Compound, Symmetry, Method, Result
hexagonal PbAs, "P63/mmc, #194", r2SCAN+rVV10, density 8.864 g/cm3; ⟨dNN⟩ 2.983 angstrom; a 4.099 angstrom; c lattice constant 7.263 angstrom; shortest Pb nearest-neighbor distance 2.983 angstrom
rhombohedral Cd3Mg2S2Te3, "R3m, #160", r2SCAN meta-GGA, density 4.561 g/cm3; ⟨dNN⟩ 2.647 angstrom; a 4.398 angstrom; c lattice constant 54.28 angstrom; average distance from the Cd site to its 4 nearest neighbors 2.712 angstrom
orthorhombic Zn2AuCuY4, "Pmm2, #25", r2SCAN meta-GGA, density 6.955 g/cm3; ⟨dNN⟩ 3.038 angstrom; a 3.561 angstrom; cell parameter along the b axis 5.003 angstrom; c lattice constant 10.01 angstrom; average distance from the Cu site to its 14 nearest neighbors 3.266 angstrom
tetragonal SnGaNi12Fe2, "I4/mmm, #139", GGA-PBEsol, density 9.326 g/cm3; ⟨dNN⟩ 2.465 angstrom; a 5.035 angstrom; c lattice constant 14.11 angstrom; average distance from the Sn site to its 12 nearest neighbors 2.564 angstrom